Computed values

Compound	Space group	System	Functional	Result
Hf2FePdSb2	I-42d	57Fe Mössbauer spectrum	r²SCAN	Fe isomer shift relative to α-Fe 0.17 mm/s; QS(Fe) 0.07 mm/s; electric field gradient Vzz at Fe 0.40 ×10²¹ V/m²; EFG asymmetry parameter η at the Fe site 0.00
C4H12FeN10S4	P-1	57Fe Mössbauer spectrum	r2SCAN+rVV10	Fe isomer shift relative to α-Fe 0.43 mm/s; QS(Fe) 0.92 mm/s; electric field gradient Vzz at Fe 5.09 ×10²¹ V/m²; EFG asymmetry parameter η at the Fe site 0.73
Y2Fe2RhIr2B4	#69	57Fe Mössbauer spectroscopy	r²SCAN	Fe isomer shift relative to α-Fe -0.15 mm/s; QS(Fe) -0.14 mm/s; electric field gradient Vzz at Fe -0.77 ×10²¹ V/m²; EFG asymmetry parameter η at the Fe site 0.74
FeNi15Cu4 intermetallic	#123	57Fe Mössbauer spectroscopy	r²SCAN	Fe isomer shift relative to α-Fe -0.05 mm/s; QS(Fe) -0.09 mm/s; electric field gradient Vzz at Fe -0.51 ×10²¹ V/m²; EFG asymmetry parameter η at the Fe site 0.00; μ_spin in the Fe atomic sphere 3.13 μB